formula & space group & experiment & functional & result \\
\hline
Cs$_2$NaCrF$_6$ & Fm$\bar{3}$m, #225 & a = 8.706 Å (cubic elpasolite, high-pressure form) & DFT-PBE & ρ$_{calc}$ 4.385 g cm⁻³; ⟨d$_{NN}$⟩ 2.242 Å; lattice parameter along the a axis 8.832 Å; ⟨d$_{NN}$⟩ (Cs site, 12-fold coordination) 3.133 Å \\
Co3PtSi4 & R3 & - & DFT-PBEsol & ρ$_{calc}$ 8.762 g cm⁻³; ⟨d$_{NN}$⟩ 2.343 Å; lattice parameter along the a axis 6.350 Å; c lattice constant 7.883 Å; ⟨d$_{NN}$⟩ (Pt site, 13-fold coordination) 2.611 Å \\